Formula  System  Method  Remark  Binding energy (positive if bound) relative to interstitial H 5.0 Å into the amorphous SiO2 (Fermi level at mid-gap of amorphous InGaZnO4) [eV]
an O vacancy with added H near the interface of amorphous SiO2 on amorphous InGaZnO4 (model 2)  0.5 Å into the amorphous InGaZnO4 from interface 1  r²SCAN  one site in one model; includes a wider rearrangement of the stack; a lower structure may be missing; the passivant doesn't stay bonded at the defect; binding against interstitial H probably comes from the glass's unlike sites, not an attraction; not checked against measurements  0.68